Compound	Space group	System	Theory	ΔE vs. the undeformed cell [meV/atom]	Average in-plane stress (tensile positive) [GPa]
Co3Ag	Pmmm	+1.5% biaxial strain in the (001) plane	PET-OMat-S (machine-learned potential)	4.022	3.389